First-principles data

Calculations on Br₅InRb₂ (space group P4/mmm, No. 123) with r2SCAN yield a volume of 39.3 Å³/atom.
Calculations on a neutral Hf-on-Ir antisite in Ca2HfIr3 (space group P63/mmc) (36-atom cell, from the pure elements) with PBEsol yield a defect formation energy of 1.56 eV.
With GW (G0W0 from r²SCAN), we obtain for the point defect N(O) (site 4 of 8) in Hf₃O₈Ti (space group Pm, No. 6) (substitution level 1/32) a calculated widest gap near the Fermi level of 1.951 eV and a calculated gap between filled and empty levels of 1.951 eV.
Calculations on the point defect Alᵢ⁰ in Ag₃Al₄ (space group R3, No. 146) (28-atom supercell, Al-rich conditions) with r²SCAN+SOC (remark: doubtful: it includes the strain energy of another functional's geometry) yield a defect formation energy of 2.39 eV.